First-principles data

Formula & Space group & Case & Theory & Remark & Result \\
\hline
Be0.933Ag0.067Se & F-43m, cubic & random substitutional alloy & DFT (r2SCAN) & Its Ag was calculated without spin, though such an ion may have a moment. In our three tests the state with spin was the lower, so these values may be a wrong state's & alloy mixing energy E_mix 24.8 meV per atom; Ω (regular solution model) 0.796 eV per shared site; density 4.44 g/cm^3; volume expansion relative to Vegard's rule -0.1 % \\
CdNi4Pr(1 0 0) slab & F-43m, cubic & terminated by 2 Ni over Pr and, on the other side, terminated by Cd over 2 Ni & DFT (r2SCAN) & - & γ_avg 1.69 J/m^2; azimuthally averaged mean surface stress (tensile > 0) 1.3 N/m \\
CuNi(10-10) slab & P63/mmc, hexagonal & terminated by Ni over 2 Cu & DFT (r2SCAN) & - & displacement of surface nickel atoms away from the middle of the slab -0.20 Å \\
InAlP2 & P-4m2 & (112) surface, ending in P over InAl, from the bulk band edges & DFT (r2SCAN) & - & ionisation energy 5.59 eV \\
alpha-aluminum(III) oxide & - & Mg incorporated on the Al sublattice (MgAl) & hybrid DFT (HSE06) & shallow levels aren't counted & most positive stable charge state 1 e; lowest stable charge state q_min -1 e \\
wurtzite gallium mononitride & P63mc, hexagonal & complex formed by F at an interstitial site and Sc incorporated on the Ga sublattice (F(i)–Sc(Ga)) & DFT (r2SCAN) & Sc_Ga–F_i can rearrange into a lower defect; F_i can rearrange into a lower defect & pairing energy (Sc(Ga)^{0} + F(i)^{-} ⇌ (Sc(Ga)–F(i))^{-}, energy cost of separating the pair) 0.72 eV \\
sphalerite zinc telluride & - & C incorporated on the Te sublattice (CTe), under the most favorable growth conditions for the defect & r²SCAN+rVV10 with HSE06 band edges & further charges may be stable & E_form (EF at midgap) 2.88 eV \\
F2Mg5O8Si2(1 0 0) slab & P21/c, monoclinic & terminated by Mg over F & DFT (r2SCAN) & - & surface energy 1.31 J/m^2 \\
C2FeSc(1 0 0) slab & P4/nmm, tetragonal & terminated by C2FeSc over C2FeSc & DFT (r2SCAN) & - & surface energy 2.04 J/m^2 \\
scandium oxide chloride (ScOCl) & Pmmn, orthorhombic & N incorporated on the O sublattice (NO) & r²SCAN+rVV10 with HSE06 band edges & - & PL FWHM (300 K, electron capture, initial charge 0) 0.64 eV \\
Ba2S3Zn(1 0 0) slab & Pnma, orthorhombic & terminated by a half layer of Ba over S, from the bulk band edges & r²SCAN+rVV10 & - & ionisation energy 4.71 eV \\
Gd2S3-type yttrium sesquioxide & - & Y vacancy (VY), 4c lattice site at (0.18, 0.25, 0.2) in reduced coordinates & hybrid DFT (HSE06) & - & (-/3-) CTL above the VBM 0.99 eV; (-/3-) CTL below the CBM 3.29 eV \\
N2SrV(1 0 0) slab & P21/c, monoclinic & terminated by Sr over N & DFT (r2SCAN) & - & work function Φ 1.93 eV \\
CuGaO2 & Pna21 & - & DFT (r2SCAN) & - & minimum Ga–O interatomic distance 1.85 Å; minimum Cu–O interatomic distance 1.96 Å \\
C9H4FeN2O4(0 0 1) slab & P21/c, monoclinic & terminated by H (out of CH2) over N (out of CN), C (out of CH), H (out of CH), C (out of CN), N, CH (out of CH2) and C & r²SCAN+rVV10 & - & computed surface band gap 0.80 eV \\
CaCo2F6 & P-31m & (10-10) surface, ending in half a plane of CaF2 over CoF2 & r²SCAN+U & - & surface energy 0.86 J/m^2 \\